{"formula": "amorphous Ga-Zn oxide (Ga:Zn = 1:2)", "case": "O atom (bonded to 4 Zn; 3.80 Å from the defect) at interstitial H (charge -1; as a hydroxyl; nearest metals Zn at 2.4 Å, Zn at 2.5 Å, Zn at 2.6 Å, Zn at 2.6 Å and Ga at 3.2 Å)", "xc": "HSE06 on r²SCAN geometries", "remark": "such values missed their lab check; a learned potential made the glass; metals trap two of the electrons, and in HSE06 such forms are almost never as stable as charge +1; includes a lasting rearrangement of the glass", "oxygen-17 quadrupolar coupling C_Q [MHz]": 4.34}
{"formula": "amorphous Ga-Zn oxide (Ga:Zn = 5:1)", "case": "O atom (neighbours Ga at 1.78 Å (which has 4 O), Ga at 1.87 Å (5 O), Ga at 2.09 Å (6 O)), defect-free, quenched sample 7, 1 eV broadening, energy scale calibrated to ZnO's measured peak", "xc": "r²SCAN with a full core hole", "remark": "such values missed their lab check; a learned potential made the glass", "oxygen K-edge XAS onset (0.25 Mb cross-section threshold) [eV]": 532.51, "spectral centroid Ec of the oxygen K-edge absorption in the range 528 to 548 eV [eV]": 538.94, "O K-edge NEXAFS peak position (1st of 3) [eV]": 534.6, "O K-edge XAS peak position (peak 2 of 3) [eV]": 539.7, "E_peak (O K-edge absorption, peak 3 of 3) [eV]": 541.9}